## cubic BN (F-43m) with S on 3.12% of the N sites (2.7×10²¹ cm⁻³), periodic array of neutral dopants, at the undoped r2SCAN lattice, no spin-orbit coupling
TASK on r2SCAN geometries results
remark: the same calculation in HSE06 missed its lab check
calculated ΔEg on doping (host-like band edges): -0.322 eV

## diamond (Fd-3m) with Sb on 1.56% of the C sites (2.8×10²¹ cm⁻³), periodic array of neutral dopants, at the undoped r2SCAN lattice, no spin-orbit coupling
r2SCAN results
remark: the same calculation in HSE06 missed its lab check
calculated ΔEg on doping (host-like band edges): -0.333 eV

## heavily doped ZnSe (F-43m) with 3.12% substitution of Zn by Na ([Na] = 6.9×10²⁰ cm⁻³), periodic charge-neutral doping, pristine r2SCAN lattice constants, SOC not included
TASK on r2SCAN geometries results
remark: the same calculation in HSE06 missed its lab check
calculated ΔEg on doping (host-like band edges): 0.028 eV

## H-substituted rutile GeO2 (P42/mnm) ([H] = 2.2×10²¹ cm⁻³, 3.12% of O sites), periodic charge-neutral doping, pristine r2SCAN lattice constants, SOC not included
LAK on r2SCAN geometries results
remark: the same calculation in HSE06 missed its lab check; its carriers are neither clearly free nor bound
calculated ΔEg on doping (host-like band edges): 0.425 eV

## P3̅m1 HfS2 with Re at 1.7×10²¹ cm⁻³ on 11.1% of Hf sites, neutral dopants periodically arranged in the layered bulk, cell fixed to the undoped r2SCAN+rVV10 one, spin-orbit interaction omitted
LAK on r2SCAN+rVV10 geometries results
remark: not checked against measurements; other states lie between the host-like edges
calculated ΔEg on doping (host-like band edges): 0.022 eV

## Zn2SnO4 (P4122) with Mo on 25% of the Sn sites (3.1×10²¹ cm⁻³), periodic array of neutral dopants, at the undoped r2SCAN lattice, no spin-orbit coupling
r2SCAN results
remark: not checked against measurements; other states lie between the host-like edges
calculated ΔEg on doping (host-like band edges): 0.319 eV

## Ge (Fd-3m) with Zn on 3.12% of the Ge sites (1.4×10²¹ cm⁻³), periodic array of neutral dopants, at the undoped r2SCAN lattice, no spin-orbit coupling, conduction band edge taken at L
TASK on r2SCAN geometries results
remark: the same calculation in HSE06 missed its lab check; the band edge that is followed isn't the host's outermost in this method
calculated ΔEg on doping (host-like band edges): -0.162 eV

## anatase TiO2 (I41/amd) with Zr on 1.56% of the Ti sites (4.6×10²⁰ cm⁻³), periodic array of neutral dopants, at the undoped r2SCAN lattice, no spin-orbit coupling
r2SCAN results
remark: the same calculation in HSE06 missed its lab check
calculated ΔEg on doping (host-like band edges): 0.016 eV

## AlSb (F-43m) at 6.25% Si occupancy of the Sb site (1.1×10²¹ Si atoms per cm³), neutral dopants in a periodic supercell, lattice constants fixed at the undoped r2SCAN+rVV10 values, without SOC
LAK on r2SCAN geometries results
remark: the same calculation in HSE06 missed its lab check
calculated ΔEg on doping (host-like band edges): -0.041 eV

## Tl-substituted Si3Ge (P-4m2, 2.08% of Si atoms replaced, dopant density 7.5×10²⁰ cm⁻³), ordered alloy, periodic neutral dopants, 2Si+2Ge neighbor site, undoped r2SCAN lattice parameters, site sym. mm2, w/o SOC
TASK on r2SCAN geometries results
remark: the same calculation in HSE06 missed its lab check; another form is close in energy, and other methods may prefer it
calculated ΔEg on doping (host-like band edges): -0.150 eV

## heavily doped InSb (F-43m) with 3.12% substitution of In by Ge ([Ge] = 4.5×10²⁰ cm⁻³), neutral dopants in a periodic supercell, lattice constants fixed at the undoped r2SCAN+rVV10 values, without SOC
LAK on r2SCAN geometries results
remark: the same calculation in HSE06 missed its lab check
calculated ΔEg on doping (host-like band edges): -0.221 eV

## Si (Fd-3m) with O on 0.781% of the Si sites (3.9×10²⁰ cm⁻³), periodic array of neutral dopants, at the undoped r2SCAN lattice, site symmetry mm2, no spin-orbit coupling
LAK on r2SCAN geometries results
remark: not checked against measurements; other states lie between the host-like edges
calculated ΔEg on doping (host-like band edges): 0.030 eV

## GaAlAs2 (P-4m2) with C on 6.25% of the Al sites (6.8×10²⁰ cm⁻³), ordered alloy, periodic array of neutral dopants, at the undoped r2SCAN lattice, no spin-orbit coupling
TASK on r2SCAN geometries results
remark: not checked against measurements
calculated ΔEg on doping (host-like band edges): -0.082 eV

## chlorine-doped cubic SrTiO3 (space group Pm-3m), 1.23% O-site substitution, 6.2×10²⁰ cm⁻³, periodic charge-neutral doping, pristine r2SCAN lattice constants, SOC not included
LAK on r2SCAN geometries results
remark: the same calculation in HSE06 missed its lab check; forms that distort the whole host were lower
calculated ΔEg on doping (host-like band edges): 0.064 eV

## Se_N-doped cubic BN (F-43m) at 3.12% N-site occupancy (2.7×10^21 cm^-3), periodic charge-neutral doping, pristine r2SCAN lattice constants, SOC not included
TASK on r2SCAN geometries results
remark: the same calculation in HSE06 missed its lab check
calculated ΔEg on doping (host-like band edges): -0.444 eV

## wurtzite CdS (P63mc) with Br on 2.78% of the S sites (5.5×10²⁰ cm⁻³), periodic array of neutral dopants, at the undoped r2SCAN+rVV10 lattice, no spin-orbit coupling
HSE06 on r2SCAN geometries results
remark: this method missed its lab check
calculated ΔEg on doping (host-like band edges): -0.071 eV